DFT results

monoclinic hafnium oxide, defect pair of Mg incorporated on the Hf sublattice and Nb incorporated on the Hf sublattice, charge -2, spin 1/2, about C1 symmetry, nucleus: Nb with 7 O at 1.92 to 2.31 Å, part of the defect and with the most spin; DD-PBE0 on HSE06 geometries (remark: transition-metal guests' couplings missed their lab check; the orbital term is left out, and may be large); axial ⁹³Nb hyperfine coupling b (A∥ = a + 2b) 111 MHz
monoclinic zirconia, defect pair of Nb incorporated on the Zr sublattice and the O vacancy, charge 0, spin 1/2, on the O site with 4 Zr at a mean 2.21 Å, about C1 symmetry, nucleus: Nb with 6 O at 2.04 to 2.26 Å, part of the defect and with the most spin; PBEsol on HSE06 geometries (remark: transition-metal guests' couplings missed their lab check; the orbital term is left out, and may be large); axial ⁹³Nb hyperfine coupling b (A∥ = a + 2b) -74.1 MHz